Computed values

Q: What does r²SCAN-D4/SMD//B3LYP-D4 give for the aqueous cleavage of the Si-N bond of Si(NH2)2(OH)-NHSiH3 (a cluster model of silicon nitride) by H3PO4 (1 further explicit water, etchant at 1 mol/L, an alternative to the lowest path found, associative path) (remark: this method missed its lab check; the vibrations don't confirm a saddle; ωB97M-V's Si-N barriers are far below those from measured etch rates)?
A: The Gibbs free energy of activation ΔG‡ at 25 °C for the greatest climb from the reactants or any previously reached minimum is 32.5 kJ/mol.

Task: estimate the DFT-HSE06 result for C on O's site with added H near the interface of amorphous Al2O3 on amorphous InGa3Zn2O8 (1.8 Å into the amorphous InGa3Zn2O8 from interface 1) (remark: one site in one model; the passivant doesn't stay bonded at the defect; its depth differs with its charge).
Answer: net spin polarization N↑ − N↓ in charge state +3 0.00 μB

Task: estimate the DFT-r2SCAN result for F segregated at the Σ7 (321)[1̄11] symmetric tilt grain boundary in fcc Cu (replacing Cu at the most open boundary site, coverage of one solute atom per 0.96 nm²) (remark: this method missed its lab check).
Answer: energy change on moving the solute from a substitutional site in bulk Cu to the segregation site -0.61 eV

Q: What does HSE06 on r²SCAN geometries give for an O atom (bonded to 4 Zn; 3.18 Å from the defect) at an O vacancy holding two H (charge +2; as one H on metal and a hydroxyl; the missing O was bonded to 4 Zn; nearest metals Zn at 1.9 Å, Zn at 1.9 Å, Zn at 2.1 Å, Zn at 3.2 Å and Zn at 3.4 Å) in amorphous In-Zn oxide (In:Zn = 1:3) (remark: such values missed their lab check; a learned potential made the glass)?
A: The C_Q (e²qQ/h) of ¹⁷O is -2.82 MHz.

Task: estimate the DFT-HSE06 result for Os_Zr in m-zirconia (charge +2, spin 1, about C1 symmetry, nucleus: O with 1 Os at 2.02 Å and 3 Zr at 2.24 to 2.39 Å, 2.02 Å from the atom with the most spin).
Answer: smallest-magnitude principal value of the ¹⁷O hyperfine tensor -4.34 MHz, intermediate-magnitude principal value of the ¹⁷O hyperfine tensor 5.03 MHz, ¹⁷O HFC principal value Aii (greatest in magnitude) -14.2 MHz and core-polarization contribution to the ¹⁷O isotropic hyperfine coupling constant 5.00 MHz

Task: estimate the r²SCAN+rVV10 result for the band of the antisymmetric Si-O stretch of O bonded to two Si (one mode per cell) at the reacting site after the step SiMe3(NMe2) → SiMe3* + NMe2* on adsorbate-free α-quartz SiO₂(0001) closed by ≡Si-O-Si≡ bridges (A_cell = 1.4 nm²) (remark: the product may have lower forms).
Answer: d_avg of the bonds involved in the stretching mode 1.607 Å and axial component of the bond's Cartesian interatomic force constant 28.8 eV/Å²

Q: What does DFT-HSE06 give for polar o-phase ZrO₂ (Pca2_1) doped with Mg on 3.12% of cation sites, with 1.56% of the O sites vacant for charge compensation and a further 1.56% vacant uncompensated (σ = 0, Zr₃₁MgO₆₂ SQS (one configuration), monodomain, direction 1 = longest axis, direction 3 = +P defined from the fluorite structure) (remark: not checked against measurements)?
A: The stiffness matrix element C11 is 331 GPa, the stiffness matrix element C22 is 382 GPa, the stiffness matrix element C33 is 383 GPa, the stiffness matrix element C23 is 126 GPa, the stiffness matrix element C13 is 97 GPa and the stiffness matrix element C12 is 127 GPa.

Q: What does PBEsol at r²SCAN's lattice give for Alᵢ in α-alumina (R3̄c, No. 167) (charge +1, C3 symmetry, atom: the defect's Al, with 6 O and 2 Al as neighbours)?
A: The Einstein wavenumber ν̃_E in the stiffest direction with the remaining atoms held fixed is 581 cm^-1.